DFT results

Compound  Symmetry  Theory  Density of states at the Fermi level [per eV per atom]
InSr3  P4/mmm, no. 123  r2SCAN meta-GGA  0.72
Ni12MnHf3  P4/mmm, no. 123  r2SCAN meta-GGA  0.28